Computed values

## AgCa6Pt5 (space group Cmmm), (010) surface, 22.0 Å film
PET-OMat-S (machine-learned potential) results
surface energy: 0.70 J/m²

## CN2Na2 (space group C2/m), (100) surface, 11.8 Å film
PET-MAD-S 1.6 (machine-learned potential) results
surface energy: 0.67 J/m²

## CdGe2O6Sn (space group C2/c), (001) surface, 7.9 Å film
r2SCAN results
remark: doubtful: it includes the strain energy of another functional's geometry
surface energy: 0.91 J/m²

## Ir2Ni (space group Pnma), (001) surface, 15.8 Å film
PBEsol results
surface energy: 2.77 J/m²

## CoScZr2 (space group Pnma), (001) surface, 8.5 Å film
PBEsol results
surface energy: 1.83 J/m²

## AgAu5 (space group P-62m), (10-10) surface, 4.3 Å film
PBEsol results
surface energy: 1.29 J/m²

## Au3NiPd2Sn6 (space group C2/m), (110) surface, 12.1 Å film
MACE-MPA-0 (machine-learned potential) results
surface energy: 0.71 J/m²

## F5Fr2OV (space group I4mm), (100) surface, 6.3 Å film
HSE06 results
surface energy: 0.11 J/m²